Simulation summary

Zn2Ti3O8 [P4332, cubic]
functional: r²SCAN
heat capacity per unit mass at 300 K: 0.607 J/(g K)